Calculated properties

formula & symmetry & system & theory & remark & top optical phonon [cm⁻¹] \\
\hline
Ag$_2$Cu$_2$TiTe$_4$ & I$\bar{4}$2m & (001) plane strained biaxially by -1.5% & DFT (PBEsol) & without LO-TO splitting & 277 \\